First-principles data

Compound, Space group, Case, Method, Remark, Result, expt.
ScAsO4, Cmmm, -, DFT-r2SCAN, -, enthalpy of formation -2.36 eV per atom, -
CaC2-type BaO2, -, -, DFT-PBEsol, -, "lowest optical-branch frequency at the BZ center (negative for an imaginary mode) 161.3 cm^-1; orientationally averaged electronic relative permittivity ε_r,∞ 3.674; directionally averaged long-wavelength refractive index 1.917", "refractive index = 1.775 (at 589 nm, middle principal value)"
MgCdZn2S4, I-42m, -, WC, -, theoretical energy band gap 1.88 eV, -
La6N4SO, C2/m, -, DFT-PBEsol, -, volume 18.9 Å^3/atom, -
In2S2BrI, Pmm2, -, HSE06+D3(BJ), -, "theoretical direct gap E_g,dir 2.444 eV; hole effective mass m_h* harmonically averaged over directions 0.532 m₀; shear modulus (VRH average) 19.29 GPa; Young's modulus E in the Hill approximation 47.09 GPa; Hill-averaged Poisson ratio 0.220", -
Ti4IrAg, P4/mmm, -, MACE-MPA-0 (machine-learned potential), -, B_0 146 GPa, -
Ca2Cd3Se4Te, Cm, "+2.25% [100] uniaxial strain, lateral dimensions fixed", DFT-HSE06, -, theoretical energy band gap 1.35 eV, -
BeCdGe2Bi4, I-4, -, DFT-PBEsol, -, enthalpy of formation 0.25 eV per atom, -
K3AgZn2Se4, Cm, -, DFT-PBEsol, -, enthalpy of formation -0.78 eV per atom, -
Mg2SiO4, Fd-3m, +1% biaxial strain in the (110) plane, DFT-HSE06, -, theoretical energy band gap 6.75 eV, "unstrained Mg2SiO4 (forsterite, Pnma): band gap = 8.8 eV (298 K, approximate value)"
V4NiZn, P4/mmm, -, rSCAN, -, density of states within about 0.2 eV of the Fermi energy 0.929 states/eV per atom, -
Si5C, P3m1, -, WC, -, volume 16.6 Å^3/atom, -
CdZn5S3Te3, P3m1, -, sX-LDA, -, "theoretical direct gap E_g,dir 0.268 eV", -
Rh5Cu, P4/mmm, at p = 12 GPa, DFT-PBEsol, -, lowest optical-branch frequency at the BZ center (negative for an imaginary mode) 103.2 cm^-1, -
GeSi3, P-4m2, at 0.5 GPa, DFT-r2SCAN, -, volume 20.6 Å^3/atom, -
FePdPt2, P4/mmm, +1.5% uniaxial strain along [110], N12, -, net magnetization 1.05 μ_B/atom, -
LiCa2PSe, P4/mmm, -, DFT-r2SCAN, -, "orientationally averaged electronic relative permittivity ε_r,∞ 5.995; directionally averaged long-wavelength refractive index 2.449", -
Fe2Ni3Au, P4/mmm, -, SevenNet-l3i5 (machine-learned potential), -, volume 12.7 Å^3/atom, -
NiRhAl2, P4/mmm, -, BEEF-vdW, without LO-TO splitting, top zone-centre optical mode 344 cm^-1, -
ZrTiC, P-62m, -, SCAN+rVV10, -, enthalpy of formation -0.43 eV per atom, -
NbTaSi2C4, P3m1, uniaxial strain ε = -0.8% along [11-20], DFT-PBEsol, -, volume 12.1 Å^3/atom, -
zinc-blende ZnSe, F-43m, -, DFT (LDA), -, theoretical energy band gap 1.04 eV, band gap = 2.7 eV (bulk)
AgCuNi2O4, P-6m2, -, SCAN+rVV10, -, density of states within about 0.2 eV of the Fermi energy 0.394 states/eV per atom; spin polarization around the Fermi energy 100 %; largest on-site spin moment 1.076 Bohr magnetons, -
Na2CdSnTe4, I-4, -, DFT-PBEsol, -, enthalpy of formation -0.46 eV per atom, -